crystal; system; functional; remark; result
the reaction CO2* → CO* + O* on Ir(211) precovered with 9.1 CO per nm²; 1.09 nm² cell; r²SCAN+rVV10//rev-vdW-DF2; the same calculation in rev-vdW-DF2 missed its lab check on clean surfaces' barriers; "barrier height from the adsorbed reactant to the transition state 0.95 eV; activation energy of the reverse reaction from the separately adsorbed products 0.74 eV; saddle-point energy with respect to the gaseous reactant 0.66 eV"
the reaction CH3CH2I* → CH2CH2I* + H* on Co(0001); -; rev-vdW-DF2; "this method missed its lab check; the path may rise further; only an estimate, as no saddle converged; a reactant or product has no intact minimum; further bonds break past the saddle"; "barrier height from the adsorbed reactant to the transition state 0.27 eV; saddle-point energy with respect to the gaseous reactant -0.80 eV"
reaction O2* → 2 O* on Ru(10-15) precovered with 0.6 cymene per nm²; 1.69 nm² cell, cymene: p-cymene; r²SCAN+rVV10//rev-vdW-DF2; "the same calculation in rev-vdW-DF2 missed its lab check on clean surfaces' barriers; an adsorbed state may be short-lived; it may split as it lands; the search may have missed a lower arrangement of the layer"; barrier height from the adsorbed reactant to the transition state 0.26 eV
the reaction CH2NCH* → CH2* + HCN* on Al-terminated Ni2Al3(10-11); -; RPBE//rev-vdW-DF2; -; barrier height from the adsorbed reactant to the transition state 1.16 eV